Crystal; Case; Theory; Remark; Result
a-InGaZnO4; reaction Zn-O + H2 → Zn-H + H-O of one molecule with one Zn-O bond, for cleavage of one typical 1.99 Å bond between the Zn under attack (bound to 4 O) and the departing O (bound to 3 Zn and 1 In, at 107°, 108° and 126° to that bond); r2SCAN on r2SCAN+rVV10 geometries; "the same calculation in r2SCAN+rVV10 missed its lab check on reaction energies; a learned potential made the glass; other bonds change too; the search is unsure in glasses with a metal; reducing the cations instead may be far more favourable"; reaction energy relative to the gas-phase molecule and the pristine glass (negative = exothermic) 1.38 eV
clean Ge(001)-2×1; "reaction BH3(g) → BH2* + H* (dissociative adsorption; BH2 goes to the Ge atom and H to the Sn atom) at neighbouring atoms of two dimers in one row (bare Ge and bare Sn), 2.56 nm² cell"; HSE06-D3(BJ)//r2SCAN+rVV10; not checked against measurements; overall reaction energy, from the separated reactants to the product -0.83 eV
Si(100)-(2×1), with one H on each dimer atom; "etch step (*Si)2(*SiH)SiH + F2(g) → (*Si)2SiHF + *SiHF (F2 breaking the Si-Si dimer bond; biaxially strained by -2%), 1.14 nm² cell"; HSE06-D3(BJ)//r2SCAN+rVV10; "not checked against measurements; the molecule's second half may instead land elsewhere or escape"; energy of the product state with respect to the non-interacting reactants -7.64 eV
Ge(100)-(2×1):H with one H per dimer atom; etch step (*Ge)2(*GeH)Ge• + HF(g) → (*Ge)2(*GeH)GeF + H(g) (the dangling bond taking F from HF), cell area 1.28 nm²; r2SCAN+rVV10; not checked against measurements; ΔE (separated reactants → separated products) 1.11 eV
CHC(O)O* → CHCO* + O* on Ir(100); -; rev-vdW-DF2; not checked against measurements; ΔE_r (each adsorbed species calculated separately) 0.08 eV
reaction ZrCpCl3* + Al* → ZrCpCl2* + AlCl* on Al-terminated D023-ZrAl3(110); -; optB88-vdW//rev-vdW-DF2; this method puts whole depositions too far uphill; ΔE_r (each adsorbed species calculated separately) -0.14 eV
α-AlF3(01-12) at its fivefold-coordinated site; ligand transfer F* + SiBr4 → Br* + SiFBr3, which hands Br to a top Al atom (originally bonded to 5 F), 1.92 nm² supercell; ωB97M-V//r2SCAN+rVV10; "not checked against measurements; the ligand ends on another atom"; "ΔE_rxn (separated reactants → separated products) -0.21 eV; E_des of the gaseous product 0.36 eV"
(110) face of GaSb with no preadsorbed species; etch step Cl2(g) → Cl (on 1 Ga) + Cl (on 1 Sb) (Cl2 breaking its Cl-Cl bond), cell area 1.58 nm²; r2SCAN+rVV10; not checked against measurements; energy of the product state with respect to the non-interacting reactants -3.25 eV
dissociation of adsorbed HCOOH to adsorbed HCO and OH on the Rh(111) surface with PF3 preadsorbed at a coverage of 3.0 nm⁻²; supercell area of 1.01 nm²; rev-vdW-DF2; not checked against measurements; ΔE_r (each adsorbed species calculated separately) 0.01 eV
cleavage of iodine from surface-bound AlHI2, with AlHI and I both staying adsorbed, on NiAl(100) terminated by aluminum; -; optB88-vdW//rev-vdW-DF2; this method puts whole depositions too far uphill; ΔE_r (each adsorbed species calculated separately) -0.29 eV
reaction Si(CH3)2(CHCH2)* → Si(CH3)2* + CH2CH* on Al/Cu-terminated η2-CuAl(001) (axes b < c < a); -; rev-vdW-DF2; not checked against measurements; ΔE_r (each adsorbed species calculated separately) 0.77 eV
a-Zn2SiO4; reaction Si-O + HCl → Si-Cl + H-O of one molecule with one Si-O bond, one typical bond, r(Si–O) = 1.61 Å, CN(attacked Si) = 4 O, CN(leaving O) = 1 Si + 2 Zn, θ at O = 108°, 143° relative to the bond; rev-vdW-DF2 on r2SCAN+rVV10 geometries; "the same calculation in r2SCAN+rVV10 missed its lab check on reaction energies; a learned potential made the glass; other bonds change too; the search is unsure in glasses with a metal; the molecule falls apart with no barrier; the attacked bond doesn't fully break; includes a lasting rearrangement of the glass"; reaction energy relative to the gas-phase molecule and the pristine glass (negative = exothermic) 1.12 eV
reaction Mo(CH3C(CH2)(CH3)N)((CH3)3CN)(N(CH3)2)2* → Mo((CH3)3CN)(N(CH3)2)2* + CH3C(CH2)(CH3)N* on Mo/Si-terminated tetragonal MoSi2(110); -; r2SCAN+rVV10//rev-vdW-DF2; this method puts whole depositions too far uphill; ΔE_r (each adsorbed species calculated separately) -1.42 eV
α-cristobalite SiO2(101) slab terminated by 4.9 single Si–OH groups per nm² of surface; "etch step (*O)SiF3 + HCl(g) + NH3(g) → *OH + NH3(g) + SiClF3(g) (HCl breaking the last Si-O back bond, with NH3 as the proton's relay; once the site has reacted with 2 HF), cell area 1.63 nm²"; rev-vdW-DF2//r2SCAN+rVV10; not checked against measurements; "ΔE (separated reactants → separated products) 0.49 eV; ΔE_r for the most favorable site identified (isolated reactants → isolated products) 0.30 eV; reaction energy from separated reactants to adsorbed products -0.59 eV"
Al(C2H5)3Cl* + NiCl* → Al(C2H5)2Cl* + Ni(C2H5)Cl* step on the (10-11) surface of Ni2Al3 with Al termination; -; rev-vdW-DF2; this method puts whole depositions too far uphill; ΔE_r (each adsorbed species calculated separately) -0.37 eV
the reaction Si2H6* → SiH3SiH2* + H* on Si-terminated Mo3Si(110) precovered with 5.9 I per nm²; 1.35 nm² cell; r2SCAN+rVV10//rev-vdW-DF2; "not checked against measurements; it may split as it lands"; ΔE_r (each adsorbed species calculated separately) 0.09 eV
borophosphosilicate glass (BPSG) with 3 B and 2 P atoms per 14 Si atoms (Si28B6P4O75 cell); reaction P-O + HBr → P-Br + H-O of one molecule with one P-O bond, for cleavage of one typical 1.56 Å bond between the P under attack (bound to 4 O) and the departing O (bound to 1 P and 1 Si, bond angle 143°); rev-vdW-DF2 on r2SCAN+rVV10 geometries; "the same calculation in r2SCAN+rVV10 missed its lab check on reaction energies; the glass is a bond-switching model; other bonds change too; includes a lasting rearrangement of the glass"; reaction energy relative to the gas-phase molecule and the pristine glass (negative = exothermic) 1.09 eV
the reaction RuH(PF3)2* → RuH(PF3)* + PF3* on Ru/Si-terminated CsCl-type RuSi(110) precovered with 12.3 Si per nm²; 0.97 nm² cell; RPBE//rev-vdW-DF2; "this method puts whole depositions too far uphill; the surface itself rearranges"; ΔE_r (each adsorbed species calculated separately) 0.46 eV
PtF2* → PtF* + F* on Pt(111); -; RPBE//rev-vdW-DF2; this method puts whole depositions too far uphill; ΔE_r (each adsorbed species calculated separately) -0.24 eV
bare nickel (111) facet; etch step CCl4(g) → CCl3 (on 3 Ni) + Cl (on 3 Ni), where the CCl3 is held only through its Cl, with no bond from its C to the surface (CCl4 breaking its C-Cl bond), 0.83 nm² supercell; rev-vdW-DF2//r2SCAN+rVV10; "not checked against measurements; a far lower form of the product probably exists"; reaction energy ΔE_r from the isolated reactants to the product -1.76 eV
the reaction SiH3CH3* → SiH2CH3* + H* on Si-terminated CoSi2(111) precovered with 16.1 Si per nm²; 1.12 nm² cell; RPBE//rev-vdW-DF2; not checked against measurements; ΔE_r (each adsorbed species calculated separately) -0.77 eV
hydroxylated monoclinic HfO2(-111) surface bearing 2.3 terminal OH, 2.3 bridging OH and 2.3 H2O per nm²; reaction O-H* + WF6 → O-WF5* + HF (first ligand exchange), cell area 1.31 nm²; rev-vdW-DF2//r2SCAN+rVV10; not checked against measurements; E(separated products) − E(separated reactants) at the best site found -1.05 eV
reaction SiH3Cl* → SiH2Cl* + H* on Co/Si-terminated CoSi(100) precovered with 1.9 (EtCp) per nm²; supercell area of 1.56 nm²; RPBE//rev-vdW-DF2; "not checked against measurements; it may split as it lands"; ΔE_r (each adsorbed species calculated separately) 0.00 eV
the reaction HMe-amd* → Me-amd* + H* on Co(0001); HMe-amd: N,N'-dimethylacetamidine, Me-amd: N,N'-dimethylacetamidinate; RPBE//rev-vdW-DF2; not checked against measurements; ΔE_r (each adsorbed species calculated separately) -0.55 eV
elementary step *SiCl3I → *SiCl2I + *Cl on the Ni/Si-terminated (010) facet of NiSi in the cell setting with b < a < c; -; rev-vdW-DF2; not checked against measurements; ΔE_r (each adsorbed species calculated separately) -1.33 eV
otherwise clean GaP(110); "reaction SH* → S* + H* (decomposition of an adsorbed fragment; the group's H moves to a surface P atom that is three or more bonds from its site, and its S atom bonds to a surface Ga atom that is two bonds from its site) at two bonded surface atoms (Ga-SH and P-H), 1.25 nm² cell"; r2SCAN+rVV10; not checked against measurements; "ΔE 0.70 eV; reaction energy (to the product, at the best site found) 0.46 eV"
a-HfSiO4; reaction Si-O + HBr → Si-Br + H-O of one molecule with one Si-O bond, for cleavage of an individual 1.61 Å Si–O bond chosen for a low-lying transition state, target Si bearing 4 O, departing O shared by 1 Si and 1 Hf, bridging angle 109°; r2SCAN on r2SCAN+rVV10 geometries; "the same calculation in r2SCAN+rVV10 missed its lab check on reaction energies; a learned potential made the glass; other bonds change too; the search is unsure in glasses with a metal; the attacked bond doesn't fully break"; reaction energy relative to the gas-phase molecule and the pristine glass (negative = exothermic) 0.52 eV
AlH(CH3)Cl* dissociating to AlHCl* + CH3* on Al/Cu-terminated θ-CuAl2 (101); -; rev-vdW-DF2; this method puts whole depositions too far uphill; ΔE_r (each adsorbed species calculated separately) 0.16 eV
a-ZrO2; reaction Zr-O + H2S → Zr-SH + H-O of one molecule with one Zr-O bond, single typical site: bond length 2.13 Å, Zr under attack with 7 O neighbors, departing O with 3 Zr neighbors and angles to the bond of 123° and 127°; r2SCAN+rVV10; "this method missed its lab check on reaction energies; a learned potential made the glass; other bonds change too; the search is unsure in glasses with a metal; the molecule splits at another bond first; the attacked bond doesn't fully break"; reaction energy relative to the gas-phase molecule and the pristine glass (negative = exothermic) 0.60 eV
otherwise bare Si0.5Ge0.5(001)-2×1 surface, biaxially strained by −2.0% to match the in-plane lattice of Si; "reaction BH2* → BH* + H* (decomposition of an adsorbed fragment; the group's H moves to a surface Si atom that is three or more bonds from its site, and its B atom bonds to a surface Si atom that is two bonds from its site) at the two atoms of one dimer (Si-BH2 and Si-H), 2.36 nm² supercell"; RPBE//r2SCAN+rVV10; "not checked against measurements; a state with two lone dangling bonds may have a lower, spin-polarized form; one random arrangement of the alloy; the surface rearranged as it relaxed"; ΔE_rxn -0.07 eV
reaction Hf(MeCp)2(NH3)* → Hf(MeCp)2* + NH3* on Hf/N-terminated HfN(100); -; RPBE//rev-vdW-DF2; this method puts whole depositions too far uphill; ΔE_r (each adsorbed species calculated separately) -1.51 eV
the reaction CH3CH2CH3* → CH3CHCH3* + H* on W(110); -; rev-vdW-DF2; not checked against measurements; ΔE_r (each adsorbed species calculated separately) -0.45 eV